Calculated properties

According to r²SCAN, Si: the Si(001) surface with 2 B, 1 Si and 3 H added, structure 212733 has an energy referenced to the starting point of -1.08 eV.
According to PBEsol, HfO2: the (−111) surface of monoclinic HfO2 with 4 H added and 1 O removed, structure 858d87 has an energy referenced to the starting point of -0.81 eV.
At the PBEsol level, SiO2: α-quartz with 1 N and 2 H added, and 1 O removed, structure aefba1 shows an energy referenced to the starting point of -0.62 eV.
At the PBEsol level, MgO: MgO with 1 B, 1 C and 1 H added, and 1 O removed, in charge state +2, structure 8baa88 shows an energy referenced to the starting point of 0.04 eV.
According to r²SCAN, BN: monolayer hexagonal BN with 1 C and 1 O added, and 3 B removed, structure 38be5b has an energy referenced to the starting point of -10.25 eV.
According to PBEsol, In2O3: In2O3 with 1 Al, 1 N and 2 H added, and 1 In removed, in charge state −1, structure 725113 has an energy referenced to the starting point of -2.95 eV.
According to r²SCAN, SiC: 4H-SiC with 2 C added and 1 Si removed, structure bf0540 has an energy referenced to the starting point of -1.05 eV.